DFT results

formula	case	method	remark	Hf 4f7/2 core-level shift with respect to the substrate line [eV]
hydroxylated monoclinic HfO2(001) surface (7.6 bridging OH/nm²)	surface Hf atom (bonded to 6 O, and to F of the adsorbate; 1.2 Å below the adsorbate-free surface's top heavy atom) beside intact adsorbed SiF4, surface coverage 0.95 nm⁻²	HSE06 ΔSCF on r2SCAN+rVV10 geometries	its lab check passed, but had no case like this; less sure for a transition metal in a compound	0.39